Simulation summary

Compound; Space group; System; experiment; Functional; Result
Ga3Al5Sb7As; P1; -; -; PBE+D3; electron effective mass m* 0.04 m₀
Ti2CO; R-3m; -; -; PBE+U; computed Eg 0.0 eV
Ga2NP; R3m; (11-20) surface, 7.0 Å film; -; PBE+D3(BJ); ionisation energy 5.3 eV
WGeSi (110); I4mm; slab thickness = 6.9 Å; -; LDA; density of states N(E) averaged over approximately EF ± 0.2 eV 0.679 states/eV per atom
cobalt (Co); -; (001)-oriented film, approx. thickness 9 Å, Ru instead of the outermost Co; -; PBEsol; "density of states N(E) averaged over approximately EF ± 0.2 eV 1.412 states/eV per atom; spin polarisation near the Fermi level -33.20 %; maximum local spin moment 1.633 μ_B"
TlGaSeTe; P6_3mc; two-dimensional (2D) nanosheet, 2 ML; -; PBE+D3(BJ); cleaving energy 0.3 J/m²
Pd3PtGe2Si2; Cm; -; -; LDA; "density 9.938 g/cm^3; mean distance to the closest neighbouring atom 2.431 Å; lattice parameter a 12.11 Å; lattice parameter b 7.060 Å; c-axis length 5.598 Å; β angle of the conventional unit cell 90.23 deg"
tetragonal hafnium oxide; -; neutral Hf_{i}, simulation box of 24 atoms; undoped HfO2 (phase not stated): band gap 5.5 eV (bulk); PBE; "computed largest gap near EF 2.186 eV; computed gap between the highest occupied and lowest unoccupied levels 1.040 eV"